Calculated properties

With GGA-PBEsol, we obtain for AgNaO (P4/mmm) (remark: doubtful) an electronic density of states near the Fermi level (within about 0.2 eV) of 0.100 states/eV per atom.
Calculations on PdNiPb (P4/nmm) (on the lattice of PdNiGe) with GGA-PBEsol yield an electronic density of states near the Fermi level (within about 0.2 eV) of 0.225 states/eV per atom, an isotropically averaged Drude plasma energy of 3.810 eV, an unscreened plasma energy in the basal plane of 3.951 eV, a c-axis unscreened plasma energy of 3.511 eV, a ρ × λ (directional average) of 20.68 10⁻¹⁶ Ω m² and a product of resistivity and electron mean free path in the ab plane of 18.40 10⁻¹⁶ Ω m².
With GGA-PBE, we obtain for tetragonal Hf2Ge2TeO (P4mm) an electronic density of states near the Fermi level (within about 0.2 eV) of 0.153 states/eV per atom.
With GGA-PBE, we obtain for Hf2TaC2N (P-3m1) an electronic density of states near the Fermi level (within about 0.2 eV) of 0.248 states/eV per atom.
With LDA, we obtain for hexagonal Bi2MoWI2 (P-6m2) an electronic density of states near the Fermi level (within about 0.2 eV) of 1.146 states/eV per atom.
With r²SCAN, we obtain for AlPt (R-3m) an electronic density of states near the Fermi level (within about 0.2 eV) of 0.257 states/eV per atom and a Fermi-surface average of vF of 10.20 10⁵ m/s.
With GGA-PBEsol, we obtain for tetragonal Zn4CsAs3 (P4/mmm) (in the RbZn4As3 lattice) an electronic density of states near the Fermi level (within about 0.2 eV) of 0.072 states/eV per atom.
With LDA, we obtain for PdNiZnAg (Cm) an electronic density of states near the Fermi level (within about 0.2 eV) of 0.627 states/eV per atom and a Fermi-surface average of vF of 4.302 10⁵ m/s.